Calculated properties

Q: What does PET-OMat-S (machine-learned potential) give for Sc4AgNi2Cd (R-3m)?
A: The elastic constant C44 is 18.61 GPa, the Poisson's ratio (Hill average) is 0.382, the longitudinal speed of sound in a polycrystal is 4.434 km/s, the transverse speed of sound in a polycrystal is 1.939 km/s and the elastic Debye temperature is 246.4 K.

Task: estimate the DFT-HSE06 result for BaMg2Si2O7 (C2/c, monoclinic) (uniaxial [100] strain of +1%).
Answer: calculated band gap 6.43 eV